When a tantalum dopant on a niobium site (next to 4 Nb and 12 V) in Nb3V8Mo (#156) (1 of 9 replaced) is calculated with TM, the density of states within about 0.4 eV of the Fermi energy is 0.881 states/eV per atom.